DFT results

With HSE, we obtain for an In atom (bonded to 4 O at 1.96 to 2.17 Å; 6.1 Å from the defect's centre; 0.3 Å into the amorphous SiO2 from the interface) at an O vacancy with added N (charge +4; spin moment 1 μB; 0.4 Å into the amorphous SiO2 from the interface) in a stack of amorphous SiO2 on an amorphous InGaZnO4 substrate (remark: one small model of the interface; includes a wider rearrangement of the stack; atoms move off their sites; the passivant doesn't stay bonded at the defect) an intrinsic-atomic-orbital (IAO) charge of In (ground state) of 1.36 e.

With HSE, we obtain for an In atom (bonded to 4 O at 2.07 to 2.42 Å and 1 N at 2.10 Å; bonded to the added N; 2.3 Å into the amorphous In2O3 from the interface) at an O vacancy with added NH (charge 0; 1.0 Å into the amorphous In2O3 from the interface) in a stack of amorphous HfO2 on an amorphous In2O3 substrate (remark: one small model of the interface) an intrinsic-atomic-orbital (IAO) charge of In (ground state) of 1.18 e.

Calculations on an In atom (bonded to 6 O at 2.10 to 2.30 Å; 2.4 Å into the amorphous In3GaZn2O8 from the interface) in a stack of amorphous HfO2 on an amorphous In3GaZn2O8 substrate with HSE (remark: one small model of the interface) yield an intrinsic-atomic-orbital (IAO) charge of In (ground state) of 1.16 e.

Calculations on an In atom (bonded to 3 O at 2.05 to 2.37 Å and 2 P at 2.61 to 2.82 Å; 0.2 Å into the InP from the interface) in a stack of overlayer of Al2O3 on (001)-oriented InP terminated by indium atoms with HSE (remark: one small model of the interface) yield an intrinsic-atomic-orbital (IAO) charge of In (ground state) of 1.00 e.

With HSE, we obtain for an In atom (bonded to 4 As at 2.62 Å; 2.2 Å into the In0.5Ga0.5As from the interface) in a stack of commensurately strained In0.5Al0.5As on (001) In0.5Ga0.5As (remark: one small model of the interface; the alloy is an ordered stand-in) an intrinsic-atomic-orbital (IAO) charge of In (ground state) of 0.24 e.

With HSE, we obtain for an In atom (bonded to 3 O at 2.11 to 2.21 Å and 1 Ga at 2.71 Å; 1.6 Å from the defect's centre; 1.0 Å into the amorphous In3GaZn2O8 from the interface) at an O vacancy (charge 0; 0.1 Å into the amorphous In3GaZn2O8 from the interface) in a stack of amorphous Al2O3 on an amorphous In3GaZn2O8 substrate (remark: one small model of the interface; not converged with the cell's size) an intrinsic-atomic-orbital (IAO) charge of In (ground state) of 0.82 e.

Calculations on an In atom (bonded to 4 As at 2.62 Å; 8.1 Å into the In0.5Ga0.5As from the interface) in a stack of pseudomorphic In0.5Ga0.5As on InP(001) with HSE (remark: one small model of the interface; the alloy is an ordered stand-in) yield an intrinsic-atomic-orbital (IAO) charge of In (ground state) of 0.24 e.